2H-aluminum nitride, Ni-on-Al substitution (NiAl), charge -1, spin 1, about Cs symmetry, nucleus: Al with 4 N at 1.84 to 1.91 Å, 3.09 Å from the atom with the most spin, mean of 2 alike by r2SCAN on HSE06 geometries -> quadrupole coupling constant C_Q(²⁷Al) -4.38 MHz, net spin within the atom's Voronoi cell 0.004 electrons
theta-alumina, Hf-vacancy pair (HfAl–VAl), charge -1, spin 1/2, on the Al site with 4 O at a mean 1.77 Å and the Al site with 6 O at a mean 1.93 Å, about Cs symmetry, nucleus: Al with 6 O at 1.80 to 2.08 Å, part of the defect, 6.32 Å from the atom with the most spin by PBEsol on HSE06 geometries -> quadrupole coupling constant C_Q(²⁷Al) -10.6 MHz, net spin within the atom's Voronoi cell 0.000 electrons